Computed values

Al3AgSr [I4mm] | r²SCAN | interband ε2 (0.5 eV) 26 | interband ε2 (0.75 eV) 18 | interband ε2 (1 eV) 19 | interband ε2 (1.25 eV) 25 | interband ε2 (1.5 eV) 20 | interband ε2 (2 eV) 21
Ga5Rh6Nb [Immm] | r²SCAN | interband ε2 (0.5 eV) 37 | interband ε2 (0.75 eV) 28 | interband ε2 (1 eV) 31 | interband ε2 (1.25 eV) 24 | interband ε2 (1.5 eV) 20 | interband ε2 (2 eV) 22
In5ZrMg2 [I4/mmm] | r²SCAN | interband ε2 (0.5 eV) 94 | interband ε2 (0.75 eV) 77 | interband ε2 (1 eV) 40 | interband ε2 (1.25 eV) 32 | interband ε2 (1.5 eV) 26 | interband ε2 (2 eV) 27
Ru5NbZr2B2 [P4/mbm] | r²SCAN | interband ε2 (0.5 eV) 20 | interband ε2 (0.75 eV) 11 | interband ε2 (1 eV) 15 | interband ε2 (1.25 eV) 17 | interband ε2 (1.5 eV) 22 | interband ε2 (2 eV) 30